[r2SCAN+rVV10] TlTaS₃ in No. 62: density ρ = 6.96 g/cc, E_hull (compound itself excluded from the hull) = -36 meV per atom, cohesive energy per atom = 4.94 eV per atom
[r2SCAN] scandium borate in No. 4: formation energy = -3.1 eV per atom
[HSE06] Mo4Sb2Te11 in R3: computed band gap Eg = 1.1 eV
[r2SCAN+rVV10] Ge₅Te₃ in No. 166: formation energy = 0.1 eV per atom
[r2SCAN+rVV10] GaNbWS₅ in No. 2: computed band gap Eg = 0.0 eV
[r2SCAN] Zn₂TiMoN₄ in No. 7: V/N = 12 Å^3/atom
[r2SCAN] Ti₂Fe₃IrSi₂ in No. 122: V/N = 12 Å^3/atom
[r2SCAN] Sc₈CrCo₁₅ in No. 166, spin-paired calculation: shear modulus G = 66 GPa, modulus of elasticity in tension = 176 GPa
[r2SCAN] CaZnSn2 in Cmcm: formation energy = -0.3 eV per atom
[r2SCAN] InAl3O6 in Pca21: net magnetic moment μ = 0.0 Bohr magnetons per atom
[r2SCAN] Sc₄Ni₂In₃Si in No. 38: V/N = 19 Å^3/atom
[r2SCAN] Cs₅GeO₃(NH)(NH₂) in No. 12: V/N = 22 Å^3/atom